According to GGA-PBE, CuAuSn (space group I4/mmm) has a lattice constant a of 4.167 Å, a lattice constant c of 12.94 Å, a density of 11.21 g/cm³, a mean distance to the nearest neighbour of 2.713 Å and a shortest distance between two atoms of 2.681 Å.